Calculated properties

Task: estimate the transition-state theory on optB88-vdW//r²SCAN+rVV10 result for the reaction C4H7O2* + H2 → nPrCOOH + H* at a full inhibitor layer of butanoic acid (bound by nPrCOOH + OH* → C4H7O2* + H2O; 0.7 per nm²) on methylated a-SiO2 representing SiOCH, with surface densities of 2.8 nm⁻² for Si-CH3 and 1.4 nm⁻² for OH (1.45 nm² cell, gas at 10 Pa) (remark: r2SCAN+rVV10 missed its lab check on layers' densities and losses; one patch of a glass that a learned potential made; the slab may have a lower form).
Answer: log10 of the net turnover frequency in s⁻¹ at 150 °C, neglecting competing reactions -15.7, log10 of the net turnover frequency in s⁻¹ at 250 °C, neglecting competing reactions -12.3, log10 of the net turnover frequency in s⁻¹ at 350 °C, neglecting competing reactions -10.0 and log10 of the net turnover frequency in s⁻¹ at 450 °C, neglecting competing reactions -8.3

Task: estimate the HSE06-D3(BJ)//r²SCAN+rVV10 result for MoCl5 adsorbed on a full inhibitor layer of butanethiol (bound by BuSH + F* → C4H9S* + HF; 4.2 per nm²) on amorphous HfO2 surface with 6.7 F atoms per nm² (1.19 nm² cell) (remark: not checked against measurements; one patch of a glass that a learned potential made; the slab has a lower form).
Answer: molecular ΔE_ads (negative for binding) -0.80 eV